Simulation summary

When a (V_N + 2H) defect near the interface of Si₃N₄ with the Si(001) substrate (3.7 Å into the a-Si₃N₄ from interface 1) is calculated with r2SCAN (remark: one site in one model; shallow levels aren't counted; the passivant doesn't stay bonded at the defect; the defect moves or rebonds away from this site), the thermodynamically stable charge state with the Fermi level at the Si valence band maximum is 1 e and the equilibrium defect charge for the Fermi level at E_C of Si is -1 e.